Computed values

According to DFT (PBEsol), a neutral Zn vacancy (site 1 of 7) in HgZn7S6Te2 in P3m1 (48-atom cell) has an average outward displacement of the defect's nearest neighbors of -0.056 Å and a maximum host-atom displacement Δr$_{max}$ of 0.259 Å. According to r2SCAN meta-GGA, a neutral vacant Mg site (Va$_{\mathrm{Mg}}$) in intermetallic MgLaGa in P31m (27-site supercell) has an average outward displacement of the defect's nearest neighbors of -0.002 Å and a maximum host-atom displacement Δr$_{max}$ of 0.180 Å. At the PBE+D3(BJ) level, a neutral Se vacancy (site 6 of 6) in Bi4Se3Te3 in Pm (40-atom cell) shows an average outward displacement of the defect's nearest neighbors of -0.097 Å and a maximum host-atom displacement Δr$_{max}$ of 0.318 Å. At the r2SCAN meta-GGA level, a neutral C vacancy (site 2 of 2) in ZrTa2C3 in Immm (30-atom cell) shows an average outward displacement of the defect's nearest neighbors of 0.081 Å and a maximum host-atom displacement Δr$_{max}$ of 0.121 Å. At the DFT (PBEsol) level, a neutral Se-on-S antisite in Hf3ZrSi4Se2S2 in Cm (48-atom cell) shows an average outward displacement of the defect's nearest neighbors of 0.039 Å and a maximum host-atom displacement Δr$_{max}$ of 0.040 Å. At the DFT (PBE) level, a neutral vacant La site (Va$_{\mathrm{La}}$) in cesium lanthanum zinc telluride (CsLaZnTe$_{3}$) in Cmcm (36-site supercell) shows an average outward displacement of the defect's nearest neighbors of -0.238 Å and a maximum host-atom displacement Δr$_{max}$ of 0.427 Å. According to DFT (PBE), neutral Pd on the Ni site (Pd$_{\mathrm{Ni}}$) in L12 Ni$_{3}$Pd (32-site supercell) has an average outward displacement of the defect's nearest neighbors of 0.043 Å and a maximum host-atom displacement Δr$_{max}$ of 0.057 Å. At the PBE+D3(BJ) level, neutral Se on the S site (Se$_{\mathrm{S}}$) (site 2 of 3) in TiSn$_{2}$S$_{3}$Se$_{3}$ in P3m1 (36-site supercell) shows an average outward displacement of the defect's nearest neighbors of 0.025 Å and a maximum host-atom displacement Δr$_{max}$ of 0.063 Å. According to PBE+D3(BJ), a neutral Te vacancy (next to 4 Bi and 2 Sb) in Bi2Sb2STe5 in P-1 (30-atom cell) has an average outward displacement of the defect's nearest neighbors of -0.209 Å and a maximum host-atom displacement Δr$_{max}$ of 0.289 Å. According to PBE+D3(BJ), a neutral vacant O site (Va$_{\mathrm{O}}$) (site 3 of 3) in Mg$_{4}$H$_{2}$O$_{5}$ in P$\bar{3}$m1 (44-site supercell) has an average outward displacement of the defect's nearest neighbors of 0.011 Å and a maximum host-atom displacement Δr$_{max}$ of 0.014 Å. At the DFT (PBEsol) level, neutral W on the Mo site (W$_{\mathrm{Mo}}$) in molybdenum tungsten oxide (MoWO$_{6}$) in P4mm (32-site supercell) shows an average outward displacement of the defect's nearest neighbors of 0.011 Å and a maximum host-atom displacement Δr$_{max}$ of 0.018 Å. According to DFT (PBEsol), a neutral vacant In site (Va$_{\mathrm{In}}$) (site 1 of 4) in indium aluminum antimonide (In$_{4}$AlSb$_{5}$) in Cm (30-site supercell) has an average outward displacement of the defect's nearest neighbors of -0.495 Å and a maximum host-atom displacement Δr$_{max}$ of 0.507 Å.